At the DFT (r2SCAN) level, orthorhombic Mn₂FeAl (Pmmm) shows a C44 of 118 GPa, a C55 of 118 GPa and a C66 of 94.1 GPa.

At the r²SCAN+rVV10 level, rhombohedral PdPt₃Se₈ (R-3m) shows a C11 of 138 GPa, a C12 of 48.0 GPa, a C13 of 16.3 GPa, a C33 of 31.5 GPa, a C44 of 7.8 GPa and a C14 of 1.1 GPa.

According to DFT (r2SCAN), hexagonal Ba₄SrIn₆ (P-6m2) has a C11 of 50.6 GPa, a C12 of 15.9 GPa, a C13 of 16.7 GPa, a C33 of 58.9 GPa and a C44 of 7.7 GPa.

According to r²SCAN+rVV10, triclinic C₃₀H₂₀Co₂N₆O₈ (P-1) has a C11 of 58.2 GPa, a C12 of 7.6 GPa, a C13 of 11.6 GPa, a C22 of 37.1 GPa, a C23 of 9.2 GPa and a C33 of 27.2 GPa.

At the r²SCAN+rVV10 level, orthorhombic La₂SnBi (Cmcm) shows a C11 of 94.1 GPa, a C12 of 25.1 GPa, a C13 of 61.8 GPa, a C22 of 113 GPa, a C23 of 15.9 GPa and a C33 of 89.0 GPa.

According to DFT (r2SCAN), tetragonal Th₂Ru₆C₅ (P4/mbm) has a C11 of 394 GPa, a C12 of 179 GPa, a C13 of 161 GPa, a C33 of 533 GPa, a C44 of 112 GPa and a C66 of 118 GPa.

At the DFT (r2SCAN) level, orthorhombic Y₃Ni₂Ge₂ (Immm) shows a C11 of 170 GPa, a C12 of 57.7 GPa, a C13 of 66.6 GPa, a C22 of 129 GPa, a C23 of 68.7 GPa and a C33 of 147 GPa.

According to DFT (r2SCAN), orthorhombic La₂Mg₄IrCu (Amm2) has a C44 of 21.0 GPa, a C55 of 34.3 GPa and a C66 of 51.4 GPa.

At the DFT (r2SCAN) level, trigonal AlRu₂O₆ (P321) shows a C11 of 439 GPa, a C12 of 164 GPa, a C13 of 187 GPa, a C33 of 299 GPa, a C44 of 176 GPa and a C14 of -1.6 GPa.

According to DFT (r2SCAN), monoclinic Al₂Si₂O₇ (C2/c) has a C46 of -1.4 GPa.

At the r²SCAN+U level, CaFe2(PO4)2(OH) (Pbam) shows a C44 of 40.8 GPa, a C55 of 41.6 GPa and a C66 of 55.7 GPa.

According to DFT (r2SCAN), orthorhombic Ca₂Pt₂Zn (Immm) has a C11 of 152 GPa, a C12 of 84.5 GPa, a C13 of 50.5 GPa, a C22 of 178 GPa, a C23 of 44.7 GPa and a C33 of 120 GPa.

According to DFT (r2SCAN), monoclinic V₉Mn₂ (C2/m) has a C46 of -33.5 GPa.

At the DFT (r2SCAN) level, monoclinic TaPt₂Cu₂ (C2/m) shows a C44 of 114 GPa, a C55 of 68.3 GPa, a C66 of 122 GPa, a C15 of 11.0 GPa, a C25 of 0.6 GPa and a C35 of -36.5 GPa.

According to r²SCAN+rVV10, triclinic C₁₀H₁₆O₄ (P-1) has a C44 of 8.9 GPa, a C55 of 7.6 GPa, a C66 of 7.1 GPa, a C14 of 3.7 GPa, a C15 of 0.7 GPa and a C16 of -0.6 GPa.

At the DFT (r2SCAN) level, orthorhombic TbRuGe (Pnma) shows a C44 of 58.8 GPa, a C55 of 44.8 GPa and a C66 of 69.0 GPa.

At the DFT (r2SCAN) level, cubic AgF (Pm-3m) (remark: elastically unstable) shows a C11 of 131 GPa, a C12 of 76.2 GPa and a C44 of -1.8 GPa.

According to DFT (r2SCAN), triclinic La₃Re₂O₉ (P-1) has a C24 of -8.7 GPa, a C25 of 1.0 GPa, a C26 of -3.3 GPa, a C34 of 5.5 GPa, a C35 of 8.2 GPa and a C36 of 0.3 GPa.

At the DFT (r2SCAN) level, tetragonal MgIn₅Ga₂ (I4/mmm) (remark: elastically unstable) shows a C11 of 26.4 GPa, a C12 of 61.4 GPa, a C13 of 38.8 GPa, a C33 of 62.8 GPa, a C44 of 0.3 GPa and a C66 of 17.8 GPa.

At the DFT (r2SCAN) level, rhombohedral Na₄Zr₂Ge₃O₁₂ (R-3c) shows a C11 of 192 GPa, a C12 of 80.8 GPa, a C13 of 56.9 GPa, a C33 of 112 GPa, a C44 of 51.1 GPa and a C14 of -4.5 GPa.

At the DFT (r2SCAN) level, monoclinic Sc₃Hf₂Co₂ (C2/m) shows a C46 of 3.6 GPa.

According to DFT (r2SCAN), monoclinic CoNi₆Rh₂ (C2/m) has a C46 of 9.5 GPa.

According to r²SCAN+rVV10, monoclinic Ba₃SrNi₂ (C2/m) has a C11 of 21.2 GPa, a C12 of 5.7 GPa, a C13 of 8.7 GPa, a C22 of 40.2 GPa, a C23 of 4.3 GPa and a C33 of 21.0 GPa.

According to DFT (r2SCAN), NiSnS (Pca21) has a C44 of 47.8 GPa, a C55 of 65.2 GPa and a C66 of 52.4 GPa.